Simulation summary

* one V atom on a substrate-free 1T-SnS<sub>2</sub> single layer with an isolated S vacancy in the upper atomic plane of S, at the site where it settles coming from above: r2SCAN+rVV10 (remark: this method missed its lab check) height above the sheet's mid-plane 1.78 Å
* Yb on the Al site at the 180° domain boundary on the (10-10) plane in wurtzite AlN, zigzag IDB* wall, defect charge q = 0, A<sub>wall</sub> = 185 Å² per defect: HSE06 on r2SCAN+rVV10 geometries (remark: not checked against measurements) binding energy to the wall (positive if they attract) 0.071 eV, size of its energy difference between the two domains 0.000 eV